Computed values

r2SCAN+rVV10 run on individual F atom on the (10-10) surface of Ru (remark: not checked against measurements; the slab's magnetism may be an artefact) finished: ΔE_ads from the free atom (negative = exothermic) = -4.417 eV
PBEsol run on individual Zr atom on the (111) surface of Ir (remark: the same calculation in r2SCAN+rVV10 missed its lab check on metal adatoms) finished: ΔE_ads from the free atom (negative = exothermic) = -8.331 eV
RPBE run on individual Y atom on the (100) surface of Pt (remark: the same calculation in r2SCAN+rVV10 missed its lab check on metal adatoms) finished: ΔE_ads from the free atom (negative = exothermic) = -7.210 eV
r2SCAN+rVV10 run on a single Si adatom on Mo(211) (remark: not checked against measurements; the slab's magnetism may be an artefact) finished: ΔE_ads from the free atom (negative = exothermic) = -6.357 eV
PBEsol run on individual S atom on the (0001) surface of Zr (remark: not checked against measurements) finished: ΔE_ads from the free atom (negative = exothermic) = -7.003 eV
RPBE run on a single Co adatom on Cu(100) with Ge in a quarter of its top layer (remark: the same calculation in r2SCAN+rVV10 missed its lab check on metal adatoms; the adatom is metastable, as it's lower once it enters or rearranges the surface; the added element's arrangement is assumed) finished: ΔE_ads from the free atom (negative = exothermic) = -2.563 eV
PBEsol run on single Pt atom adsorbed on clean MgO(100) (remark: the same calculation in r2SCAN+rVV10 missed its lab check on metal adatoms) finished: ΔE_ads from the free atom (negative = exothermic) = -2.886 eV
RPBE run on adsorbed Sn monomer on TiN(111) precovered with one monolayer of O in the positions of the next N atoms (remark: the same calculation in r2SCAN+rVV10 missed its lab check on metal adatoms; an idealized termination) finished: ΔE_ads from the free atom (negative = exothermic) = -2.364 eV
r2SCAN+rVV10 run on individual Mg atom on the (100) surface of Rh (remark: this method missed its lab check on metal adatoms; the program warned about an electronic state) finished: ΔE_ads from the free atom (negative = exothermic) = -3.331 eV
PBEsol run on individual Al adatom on Ti(0001) at +1.5% (tensile) in-plane biaxial strain (remark: the same calculation in r2SCAN+rVV10 missed its lab check on metal adatoms) finished: ΔE_ads from the free atom (negative = exothermic) = -3.875 eV
PBEsol run on individual rhenium adatom on the surface of monolayer 1T-SnS2 (remark: the same calculation in r2SCAN+rVV10 missed its lab check on metal adatoms; the adatom is metastable, as it's lower once it enters or rearranges the surface) finished: ΔE_ads from the free atom (negative = exothermic) = -6.039 eV
r2SCAN+rVV10 run on single Ni adatom on the adsorbate-free W-terminated WC(0001) face (remark: this method missed its lab check on metal adatoms) finished: ΔE_ads from the free atom (negative = exothermic) = -4.547 eV
r2SCAN+rVV10 run on a single Rh adatom on Au(111) (remark: this method missed its lab check on metal adatoms; functionals disagree on its spin) finished: ΔE_ads from the free atom (negative = exothermic) = -3.207 eV
RPBE run on single tungsten adatom on Ta(110) whose surface layer is a quarter Cu (remark: the same calculation in r2SCAN+rVV10 missed its lab check on metal adatoms; the added element's arrangement is assumed) finished: ΔE_ads from the free atom (negative = exothermic) = -5.746 eV
RPBE run on individual Y atom on the (111) surface of Al (remark: the same calculation in r2SCAN+rVV10 missed its lab check on metal adatoms) finished: ΔE_ads from the free atom (negative = exothermic) = -3.247 eV
PBEsol run on single Nb atom adsorbed on clean InAs(110) (remark: the same calculation in r2SCAN+rVV10 missed its lab check on metal adatoms; the adatom is metastable, as it's lower once it enters or rearranges the surface; it lies within the top layers, so is no ordinary adatom; functionals disagree on its spin) finished: ΔE_ads from the free atom (negative = exothermic) = -4.778 eV